Simulation summary

FrSc(SeO4)2 [P-3], F on O's site, site 2d at 1/3 2/3 0.13 by HSE06 → (+1/-1) defect level above the top of the valence band 3.00 eV, (+1/-1) defect level below the bottom of the conduction band 3.22 eV
HgLiCsS2 [No. 67], H interstitial defect by r2SCAN+rVV10 with HSE06 band edges (remark: further charges may be stable) → (+1/-1) defect level above the top of the valence band 2.30 eV, (+1/-1) defect level below the bottom of the conduction band 1.19 eV
Al3GaN4 [No. 8], Ga-site Fe by HSE06 → (+1/0) defect level above the top of the valence band 0.35 eV, (+1/0) defect level below the bottom of the conduction band 4.54 eV, (0/-1) defect level above the top of the valence band 3.27 eV, (0/-1) defect level below the bottom of the conduction band 1.62 eV
CaF2 [Fm-3m], O on F's site by HSE06 (remark: the host may rearrange around O_F(+1)) → (+1/0) defect level above the top of the valence band 2.19 eV, (+1/0) defect level below the bottom of the conduction band 7.27 eV
AgIn5Se8 [P-42m], In vacancy, site 1b at 0.5 0.5 0.5 by r2SCAN+rVV10 with HSE06 band edges (remark: further charges may be stable) → (-1/-2) defect level above the top of the valence band 0.68 eV, (-1/-2) defect level below the bottom of the conduction band 0.50 eV, (-2/-3) defect level above the top of the valence band 0.87 eV, (-2/-3) defect level below the bottom of the conduction band 0.31 eV
MoIn6O12 [No. 148], O self-interstitial by HSE06 → (+3/+2) defect level above the top of the valence band 0.96 eV, (+3/+2) defect level below the bottom of the conduction band 2.71 eV, (+2/+1) defect level above the top of the valence band 1.30 eV, (+2/+1) defect level below the bottom of the conduction band 2.37 eV, (+1/0) defect level above the top of the valence band 1.66 eV, (+1/0) defect level below the bottom of the conduction band 2.01 eV
Cd7MgTe8 [No. 216], vacant Te site, site 16e at 0.62 0.62 0.62 by r2SCAN+rVV10 with HSE06 band edges (remark: further charges may be stable) → (+2/0) defect level above the top of the valence band 0.83 eV, (+2/0) defect level below the bottom of the conduction band 0.93 eV
defect chalcopyrite ZnGa2Te4 [I-4], Ga vacancy, site 2b at 0 0 0.5 by r2SCAN+rVV10 with HSE06 band edges → (-2/-3) defect level above the top of the valence band 1.22 eV, (-2/-3) defect level below the bottom of the conduction band 0.59 eV
WYN3 [No. 15], Y self-interstitial by r2SCAN with HSE06 band edges (remark: further charges may be stable) → (+3/+2) defect level above the top of the valence band 2.28 eV, (+3/+2) defect level below the bottom of the conduction band 1.09 eV, (+2/+1) defect level above the top of the valence band 2.36 eV, (+2/+1) defect level below the bottom of the conduction band 1.02 eV
wurtzite gallium phosphide, Ga self-interstitial by HSE06 (remark: further charges may be stable) → (+1/0) defect level above the top of the valence band 2.14 eV, (+1/0) defect level below the bottom of the conduction band 0.02 eV
Sc3YSe6 [No. 11], vacant Se site, site 2e at 0.45 0.25 0.11 by HSE06 (remark: further charges may be stable) → (+2/+1) defect level above the top of the valence band 1.06 eV, (+2/+1) defect level below the bottom of the conduction band 0.11 eV, (+1/0) defect level above the top of the valence band 1.14 eV, (+1/0) defect level below the bottom of the conduction band 0.03 eV
rubidium molybdenyl iodate [No. 33], O-site N, site 4a at 0.06 0.52 0.97 by HSE06 (remark: further charges may be stable) → (+3/-1) defect level above the top of the valence band 1.98 eV, (+3/-1) defect level below the bottom of the conduction band 1.78 eV